Calculated properties

Calculations on AgErSn (space group P6₃mc) with r²SCAN+rVV10 yield a density of 9.55 g/cc, an energy above the convex hull of competing phases of -88 meV per atom and a density of states at the Fermi level of 0.13 per eV per atom.